[rev-vdW-DF2] W in place of one Ta atom 3.3 Å below the Si-terminated TaSi2(10-12) surface: d_min(W–Ta) = 3.22 angstrom